With ωB97M-V//ωB97X-D3(BJ), we obtain for gaseous AlH3(OH2) (name: aquatrihydridoaluminium) a H 1s weight in the hole orbital created by vertical ionization of 70 %, an Al 3p weight in the hole orbital created by vertical ionization of 24 % and a r_rms of the orbital vacated on vertical ionisation of 1.7 Å.

Calculations on a Ga atom (bonded to 4 O; 3.83 Å from the defect) at an O vacancy (charge +2; the missing O was bonded to 2 Ga and 1 Zn; nearest metals Ga at 2.3 Å, Zn at 2.6 Å, Ga at 3.0 Å, Ga at 3.4 Å and Zn at 3.4 Å) in non-crystalline InGaZnO4 with LAK on r2SCAN geometries (remark: such values missed their lab check; a learned potential made the glass) yield a ⁷¹Ga quadrupolar coupling constant C_Q of 12.2 MHz.

With transition-state theory on r2SCAN+rVV10 (no better than guessing on published processes), we obtain for the initial uptake of (tert-butylimido)tris(dimethylamido)tantalum after the inhibitor (dimethylamino)trimethylsilane (100 Pa; a layer with a one-molecule gap in each cell wherever it stays) on bare W(110) versus amorphous Si3N4 with 4.3 NH2 and 4.3 NH per nm² (precursor at 10 Pa) (remark: this method missed its lab check on sticking probabilities; first steps on ideal surfaces, not a film's selectivity; one patch of a glass that a learned potential made; the slab has a lower form; this approach missed its lab check on selectivity; uptake on W(110) is rough) a log10 of the uptake rate ratio of W(110) to Si3N4 at 150 °C of 1.1.

Calculations on a Zn atom (neighbours O at 1.86, 1.91, 1.98 and 2.09 Å; H at 1.81 Å; nearest metal In at 2.90 Å; 1.81 Å from the defect) at interstitial H (charge 0; as H on metal; nearest metals Zn at 1.8 Å, In at 2.0 Å, Zn at 2.8 Å, Zn at 2.9 Å and Zn at 3.0 Å) in amorphous In-Zn oxide (In:Zn = 1:5) with HSE06 on r2SCAN geometries (remark: a learned potential made the glass; the structure isn't a minimum in HSE06; this form is never the stable one in HSE06) yield a s-projected atomic spin population (PAW sphere) of -0.012 electrons, a n_p↑ − n_p↓ within the atomic PAW sphere of -0.005 electrons and a n_d↑ − n_d↓ in the atom's PAW sphere of 0.061 electrons.